Computed values

* beta-Ga₂O₃, missing gallium atom, Ga site in a shell of 4 O, mean radius 1.84 Å, charge states -2 and -3 with net moments of 1 μB and 0 μB respectively, the -3 state being metastable: HSE06 (remark: one charge is never the lowest (negative U); an unsure charge correction; the host also self-traps holes; from an extrapolated curve; such barriers missed their lab check, and real ones can be far lower) classical capture barrier from the configuration-coordinate curves (hole capture at charge -3) 0.31 eV
* gaseous Al2Me6⁻, doublet, rearranged, anion of: trimethylaluminium dimer: ωB97X-D3(BJ) Hirshfeld charge on each Al atom 0.37 e, Hirshfeld spin population on each Al atom 0.34
* Mo₅As₄ (I4/m), geometry optimized at the r²SCAN level: HSE06 mean Fermi velocity 5.22 ×10⁵ m/s
* dmbd adsorbed on Ru(10-15), dmbd: 2,3-dimethylbutadiene: rev-vdW-DF2 (remark: this method missed its lab check on binding energies) harmonic free energy of adsorption at 10 Pa (200 °C) -1.83 eV, harmonic free energy of adsorption at 10 Pa (300 °C) -1.55 eV, harmonic free energy of adsorption at 10 Pa (400 °C) -1.27 eV
* amorphous oxide of In and Ga in the atomic ratio 2:1, In atom (bonded to 5 O; to 4 O without the defect; 3.97 Å from the defect) at an O vacancy holding one H (charge +1; as H on metal; the missing O was bonded to 1 In and 2 Ga; nearest metals Ga at 2.1 Å, Ga at 2.5 Å, In at 3.1 Å, Ga at 3.2 Å and Ga at 3.6 Å): LAK on r2SCAN geometries (remark: such values missed their lab check, which had only other elements; a learned potential made the glass) quadrupole coupling C_Q of ¹¹⁵In -338 MHz
* bare Ta(110) substrate, ordered monolayer of the phosphonic acid C10H6F17O3P (R-PO(OH)2 → RPO3H* + ½ H2, R = 1H,1H,2H,2H-perfluorodecyl), Γ = 2.61 molecules nm⁻², 1/cell: optB88-vdW on rev-vdW-DF2 geometries (remark: not checked against measurements) reaction energy per molecule (from the uncoated surface and the gas, negative if favourable) -4.18 eV
* gas-phase ion-pair formation e⁻ + Hdmae → (CH3)2NCHCH2OH⁺ + H⁻ + e⁻, parent molecule: 2-dimethylaminoethanol: PBE0-D3(BJ)//ωB97X-D3(BJ) (remark: not checked against measurements) thermochemical threshold energy at 0 K 8.51 eV
* Al (Fm-3m), Ta-O pair (Ta on Al's site and interstitial O), 108-site supercell, 4.31 Å apart, sharing 1 host neighbour, O beside 4 Al: r2SCAN shortest O-Al distance 1.86 Å
* Cl on O's site in amorphous In-Zn oxide (In:Zn = 1:3), Fermi level at the conduction band minimum, against ½Cl2 and ½O2: HSE06 (remark: a learned potential made the glass; not checked against measurements; some sites trap no further electrons) standard deviation over sites of the formation energy (charge +1) 0.47 eV
* electron-induced heterolytic cleavage RuO₂I → RuOI⁺ + O⁻ in the gas phase: ωB97M-V//ωB97X-D3(BJ) (remark: not checked against measurements; unsure, as CCSD(T) disagrees; a ground state's spin is unsure; spin-contaminated) thermochemical threshold energy at 0 K 12.10 eV
* hydroxylated (001) surface of anatase TiO₂ with 4.7 terminal OH groups per nm², surface O atom (bonded to Ti, and to In of the adsorbate; accepting an H bond from O; 0.1 Å below the adsorbate-free surface's top heavy atom) beside the adsorbed product of the step O-H* + InMe3 → O-InMe2* + CH4, at a coverage of 0.78/nm²: r2SCAN on r2SCAN+rVV10 geometries (remark: the real surface's full reconstruction is left out; the product may have lower forms) Bader charge of O (ground state) -1.13 e, Bader charge of O (with the core hole, counting its charge) -0.72 e
* vapor-phase elimination of atomic F from SiH₂FBr to give SiH₂Br: B2GP-PLYP-D3(BJ)//ωB97X-D3(BJ) (remark: not checked against measurements) bond dissociation energy at 0 K 6.46 eV
* α-Al2O3 (R-3c), C on O's site next to a vacancy of O, charge -1, spin 1/2, about C1 symmetry, nucleus: O with 4 Al at 1.88 to 1.99 Å, 1.95 Å from the atom with the most spin: DD-PBE0 on HSE06 geometries isotropic ¹⁷O hyperfine coupling a -26.9 MHz, axial ¹⁷O hyperfine coupling b (A∥ = a + 2b) -3.69 MHz, quadrupole coupling eQVzz/h of ¹⁷O 2.74 MHz, net spin on the atom (in its Voronoi cell) 0.025 electrons
* CH3C(CH2)CH3 adsorbed on Cu(111): r2SCAN+rVV10//rev-vdW-DF2 (remark: the same calculation in rev-vdW-DF2 missed its lab check) adsorption energy (negative if bound) -0.72 eV, formation energy (against CH4(g) and H2(g)) 2.98 eV
* O at the coincidence interface of Cu(111) with Ta-terminated rock-salt TaN(111), one solute atom per 0.72 nm², matched at 13:9 surface cells, rotated by 13.9°, TaN strained by -2.3% and -2.3%: RPBE (remark: the same calculation in r2SCAN missed its lab check; an idealized interface, with no sites tried inside the TaN; the partner has distorted; the conductor would break within itself first) Rice-Wang change in the work of separation per solute atom (negative if embrittling) (solute on the Cu fracture surface) 1.03 eV
* the gas-phase dissociation ZrF4(AsH3)⁺ (in loosely held pieces) → ZrF4 + AsH3⁺: ωB97M-V//ωB97X-D3(BJ) (remark: not checked against measurements) dissociation energy at 0 K 0.45 eV
* MIM structure with a monoclinic HfO₂(010) dielectric and TiN(001) electrodes, O atom (bonded to 3 Hf at 2.02 to 2.09 Å; 2.5 Å from the defect's centre; 4.3 Å into the monoclinic HfO2(010) from the electrode's outer plane) at interstitial O (2.1 Å into the monoclinic HfO2(010) from the electrode's outer plane) in a stack: r2SCAN ΔSCF (remark: atoms' shifts narrowly missed their lab check; one small model of the interface; the stack has a lower, rebuilt form; includes a wider rearrangement of the stack; atoms move off their sites; the shift's zero is unsure by a few tenths of an eV) core-level O 1s binding-energy shift (relative to the mean line 3 to 5.5 Å from the metal in the monoclinic HfO2(010) without the defect) -0.42 eV
* gas-phase reaction Al(N(CH3)2)F2 → AlF2 + N(CH3)2: optB88-vdW//PBE0-D3(BJ) (remark: not checked against measurements) reaction enthalpy at 298 K 360.6 kJ/mol
* (2×1)-reconstructed Si(100) surface with each dimer atom capped by a single H, band of the C-H stretch of CH2 bonded to C and N (the higher in wavenumber of 2 such; one mode per cell) at the reacting site after the step Si-H* + Hf(NEtMe)4 → Si-NEtMe* + HfH(NEtMe)3, in-plane cell area of 1.2 nm²: r2SCAN+rVV10 (remark: the product may have lower forms) harmonic wavenumber 2993 cm-1, anharmonic wavenumber (Morse estimate) 2853 cm-1, harmonic wavenumber with D in place of H 2213 cm-1
* interstitial hydrogen in amorphous indium gallium zinc oxide (In:Ga:Zn = 1:1:4): DD-PBE0 (remark: a learned potential made the glass; not checked against measurements) standard deviation over sites of the transition level (+1/-1, counting only the hydride at -1) 0.16 eV
* breaking of the Si-N bond by OH⁻(aq) in SiN_x modeled as the cluster Si(OH)₃-NH₂, no further explicit waters, etchant at 1 mol/L, associative path: PBE0-D3(BJ)/SMD//B3LYP-D4 (remark: this method missed its lab check; the change with temperature is unreliable; with so few waters the separated reactants lie too high, so the etchant seems too reactive; ωB97M-V's Si-N barriers are far below those from measured etch rates) log10 of the Eyring rate per bond in s⁻¹ (80 °C, 1 mol/L of etchant) -0.5
* aqueous-phase reaction between H₂O and Ge(OH)(GeH₃)₃ forming GeH₄ and Ge(OH)₂(GeH₃)₂, un-ionized molecules at 1 M in pure water, without explicit solvation: ωB97M-V/SMD//B3LYP-D4 (remark: checked against only a few measurements) Gibbs energy of reaction at 25 °C -13.0 kJ/mol, electronic energy of reaction 6.0 kJ/mol
* isolated In atom on free-standing monolayer h-BN with a four-atom hole (one N and its 3 neighbours) passivated by one H on each of its 6 rim atoms: RPBE on r2SCAN+rVV10 geometries (remark: the same calculation in r2SCAN+rVV10 missed its lab check) binding energy (at its deepest site, against the free atom, positive if bound) -0.06 eV, energy relative to the free atom (at the transition state for passing through) 1.91 eV, energy relative to an adatom on the pristine sheet (at its deepest site) -0.04 eV, energy relative to an adatom on the pristine sheet (at the transition state for passing through) 1.81 eV
* gas-phase reaction AlMe(NH2)2 → Al(NH2)2 + Me: a collision-limit estimate on CCSD(T)//PBE0-D3(BJ) (remark: not checked against measurements) log10 of an upper bound on the high-pressure rate constant in s⁻¹ (200 °C) -20.9, log10 of an upper bound on the high-pressure rate constant in s⁻¹ (300 °C) -14.1, log10 of an upper bound on the high-pressure rate constant in s⁻¹ (400 °C) -9.3